First-principles data

compound, system, theory, remark, result
formation of RhH(Me-amd)(SiHCl₂)(CO) from Rh(Me-amd)(CO) and SiH₂Cl₂ by gas-phase oxidative addition, "Me-amd: N,N'-dimethylacetamidinate", r2SCAN-D4//ωB97X-D3(BJ), the same calculation in ωB97M-V missed its lab check on transition metals' reaction enthalpies, enthalpy of reaction at 298 K -202.9 kJ/mol
gas-phase conversion of In(NH₂)₂F to In(NH₂)₃ via protonolysis by NH₃ with release of HF, -, PW6B95-D3(BJ)//ωB97X-D3(BJ), -, enthalpy of reaction at 298 K 65.3 kJ/mol
gas-phase reaction Hf(CH3O)(MeCp)2(CH3) + cyclo[NHSiH2NHSiH2] → Hf(NHSiH2NHSiH2(cyclo[C(CH3)CHCHCHCH]))(CH3O)(MeCp)(CH3), second reactant: a molecular model of a silazane ring of two Si; surface modeled: silicon nitride, PBE0-D3(BJ)//ωB97X-D3(BJ), "not checked against measurements; the new group bends back onto the metal, which a surface may not allow; a structure keeps a stray imaginary mode", enthalpy of reaction at 298 K -1.1 kJ/mol
gas-phase conversion of TaBr₅ to Ta(CH₃S)Br₄ via protonolysis by CH₃SH with release of HBr, -, ωB97M-V//ωB97X-D3(BJ), this method missed its lab check on transition metals' reaction enthalpies, enthalpy of reaction at 298 K 16.5 kJ/mol; Gibbs free energy change for the reaction at 100 °C and 1 bar 21.6 kJ/mol; Gibbs free energy change for the reaction at 200 °C and 1 bar 22.9 kJ/mol; Gibbs free energy change for the reaction at 300 °C and 1 bar 24.1 kJ/mol; Gibbs free energy change for the reaction at 400 °C and 1 bar 25.2 kJ/mol
the gas-phase protolysis SiBr2(OCH3)2 + CH3OH → SiBr(OCH3)3 + HBr, -, ωB97M-V//ωB97X-D3(BJ), -, enthalpy of reaction at 298 K -30.9 kJ/mol; Gibbs free energy change for the reaction at 100 °C and 1 bar -24.5 kJ/mol; Gibbs free energy change for the reaction at 200 °C and 1 bar -22.4 kJ/mol; Gibbs free energy change for the reaction at 300 °C and 1 bar -20.3 kJ/mol; Gibbs free energy change for the reaction at 400 °C and 1 bar -18.2 kJ/mol
the gas-phase protolysis Ta(CH3O)4(OH) + H2O → Ta(CH3O)3(OH)2 + CH3OH, -, r2SCAN-D4//ωB97X-D3(BJ), the same calculation in ωB97M-V missed its lab check on transition metals' reaction enthalpies, enthalpy of reaction at 298 K 10.4 kJ/mol
the gas-phase ligand exchange PtCl2(CO)2 + SiF4 → PtClF(CO)2 + SiClF3, -, PBE0-D3(BJ)//ωB97X-D3(BJ), not checked against measurements, enthalpy of reaction at 298 K 118.4 kJ/mol
the gas-phase oxidative addition RhCp(CO) + GeH4 → RhH(GeH3)Cp(CO), -, r2SCAN-D4//ωB97X-D3(BJ), the same calculation in ωB97M-V missed its lab check on transition metals' reaction enthalpies, enthalpy of reaction at 298 K -221.1 kJ/mol
gas-phase conversion of Hf(CH₃O)₃I to Hf(CH₃O)₂I₂ via protonolysis by HI with release of CH₃OH, -, PBE0-D3(BJ)//ωB97X-D3(BJ), the same calculation in ωB97M-V missed its lab check on transition metals' reaction enthalpies, enthalpy of reaction at 298 K -15.7 kJ/mol
the gas-phase ligand exchange NbH3Cl2 + BH3 → NbH4Cl + BH2Cl, -, r2SCAN-D4//ωB97X-D3(BJ), not checked against measurements, enthalpy of reaction at 298 K 115.0 kJ/mol
the gas-phase abstraction Nb(CH3)3Cl2 + H → Nb(CH2)(CH3)2Cl2 + H2, -, ωB97M-V//ωB97X-D3(BJ), "this method missed its lab check on transition metals' reaction enthalpies; a species has a lower, rearranged form", enthalpy of reaction at 298 K -26.0 kJ/mol; Gibbs free energy change for the reaction at 100 °C and 1 bar -37.2 kJ/mol; Gibbs free energy change for the reaction at 200 °C and 1 bar -40.7 kJ/mol; Gibbs free energy change for the reaction at 300 °C and 1 bar -44.3 kJ/mol; Gibbs free energy change for the reaction at 400 °C and 1 bar -48.0 kJ/mol
gas-phase ligand exchange WH2Cp2 + Al(C2H5)3 → WH(C2H5)Cp2 + AlH(C2H5)2, -, r2SCAN-D4//ωB97X-D3(BJ), not checked against measurements, enthalpy of reaction at 298 K 64.7 kJ/mol
the gas-phase ligand exchange NbI5 + TiCl4 → NbClI4 + TiCl3I, -, PW6B95-D3(BJ)//ωB97X-D3(BJ), not checked against measurements, enthalpy of reaction at 298 K 4.4 kJ/mol
the gas-phase protolysis WCl3I3 + HI → WCl2I4 + HCl, -, ωB97M-V//ωB97X-D3(BJ), this method missed its lab check on transition metals' reaction enthalpies, enthalpy of reaction at 298 K 7.3 kJ/mol; Gibbs free energy change for the reaction at 100 °C and 1 bar 7.2 kJ/mol; Gibbs free energy change for the reaction at 200 °C and 1 bar 7.3 kJ/mol; Gibbs free energy change for the reaction at 300 °C and 1 bar 7.5 kJ/mol; Gibbs free energy change for the reaction at 400 °C and 1 bar 7.7 kJ/mol
silyl-transfer reaction MoOF₄ + Si₂Cl₆ → MoO(SiCl₃)F₃ + SiCl₃F in the gas phase, -, r2SCAN-D4//ωB97X-D3(BJ), not checked against measurements, enthalpy of reaction at 298 K -29.3 kJ/mol
the gas-phase ligand exchange RhCl3 + Ga(CH3)3 → Rh(CH3)Cl2 + Ga(CH3)2Cl, -, ωB97M-V//ωB97X-D3(BJ), not checked against measurements; a ground state's spin is unsure, enthalpy of reaction at 298 K -141.0 kJ/mol; Gibbs free energy change for the reaction at 100 °C and 1 bar -146.4 kJ/mol; Gibbs free energy change for the reaction at 200 °C and 1 bar -148.2 kJ/mol; Gibbs free energy change for the reaction at 300 °C and 1 bar -150.0 kJ/mol; Gibbs free energy change for the reaction at 400 °C and 1 bar -151.8 kJ/mol
gas-phase reaction of Ru(CH₂CHCHCH₂)(CO)₂ with CH₃OH giving the oxidative-addition product RuH(CH₂CHCHCH₂)(CH₃O)(CO)₂, -, r2SCAN-D4//ωB97X-D3(BJ), "the same calculation in ωB97M-V missed its lab check on transition metals' reaction enthalpies; a species has a lower, rearranged form", enthalpy of reaction at 298 K -9.4 kJ/mol
gas-phase addition reaction of MoO₂Cl₂ with GeH₄ giving Mo(GeH₃O)(OH)Cl₂, -, CCSD(T)//ωB97X-D3(BJ), not checked against measurements, enthalpy of reaction at 298 K 15.1 kJ/mol
gas-phase oxidative addition Rh(C2H4)Cp + HBr → RhH(C2H4)CpBr, -, PBE0-D3(BJ)//ωB97X-D3(BJ), the same calculation in ωB97M-V missed its lab check on transition metals' reaction enthalpies, enthalpy of reaction at 298 K -158.4 kJ/mol
gas-phase abstraction from RhH(CO)₄ by atomic bromine to form Rh(CO)₄ and HBr, -, PBE0-D3(BJ)//ωB97X-D3(BJ), the same calculation in ωB97M-V missed its lab check on transition metals' reaction enthalpies, enthalpy of reaction at 298 K -86.8 kJ/mol
ligand-exchange pathway from GeH₂Cl₂ + SiH₄ to GeH₃Cl + SiH₃Cl in the gas phase, -, r2SCAN-D4//ωB97X-D3(BJ), not checked against measurements, enthalpy of reaction at 298 K -16.2 kJ/mol
ligand-exchange pathway from Ga(C₂H₅)(CH₃)₂ + Zn(C₂H₅)₂ to Ga(C₂H₅)₂(CH₃) + Zn(C₂H₅)(CH₃) in the gas phase, -, PW6B95-D3(BJ)//ωB97X-D3(BJ), not checked against measurements, enthalpy of reaction at 298 K -5.4 kJ/mol
gas-phase silylation MoH2Cp2 + SiHCl3 → MoH(SiCl3)Cp2 + H2, -, PBE0-D3(BJ)//ωB97X-D3(BJ), not checked against measurements, enthalpy of reaction at 298 K -77.9 kJ/mol
gas-phase reaction HfCp2Cl2 + cyclo[OSiH2OSiH2OSiH2] → Hf(OSiH2OSiH2OSiH2(cyclo[CHCHCHCHCH]))CpCl2, second reactant: a molecular model of a siloxane ring of three Si; surface modeled: silica, r2SCAN-D4//ωB97X-D3(BJ), not checked against measurements, enthalpy of reaction at 298 K 27.8 kJ/mol
gas-phase addition W((CH3)3CN)2(N(CH3)2)2 + HCl → W((CH3)3CNH)((CH3)3CN)(N(CH3)2)2Cl, -, PW6B95-D3(BJ)//ωB97X-D3(BJ), not checked against measurements, enthalpy of reaction at 298 K -96.7 kJ/mol
gas-phase ligand exchange Ga(CH3)3 + Si(CH3)3(N(CH3)2) → Ga(N(CH3)2)(CH3)2 + Si(CH3)4, -, CCSD(T)//ωB97X-D3(BJ), not checked against measurements, enthalpy of reaction at 298 K -15.1 kJ/mol
the gas-phase abstraction Al(CH3)3 + CF3 → Al(CH2)(CH3)2 + CHF3, -, PW6B95-D3(BJ)//ωB97X-D3(BJ), -, enthalpy of reaction at 298 K -26.6 kJ/mol
gas-phase reaction CH2CCHCHCHCCH → CHCCHCHCHCCH + H, -, RPBE//PBE0-D3(BJ), -, reaction enthalpy at 298 K 318.7 kJ/mol
the gas-phase ligand exchange SiF4 + BCl3 → SiClF3 + BCl2F, -, CCSD(T)//ωB97X-D3(BJ), not checked against measurements, enthalpy of reaction at 298 K 0.2 kJ/mol
gas-phase conversion of B(CH₃)₃ to CH₃B(CH₃)PH₂ via protonolysis by PH₃ with release of CH₄, -, PBE0-D3(BJ)//ωB97X-D3(BJ), -, enthalpy of reaction at 298 K -22.5 kJ/mol
bimolecular gas-phase insertion step GeH₂ + InCl₃ → In(GeH₂Cl)Cl₂, -, PW6B95-D3(BJ)//ωB97X-D3(BJ), -, enthalpy of reaction at 298 K -185.3 kJ/mol
silyl-transfer reaction RhCl₃ + Si₂Cl₆ → Rh(SiCl₃)Cl₂ + SiCl₄ in the gas phase, -, CCSD(T)//ωB97X-D3(BJ), not checked against measurements; a ground state's spin is unsure, enthalpy of reaction at 298 K -179.3 kJ/mol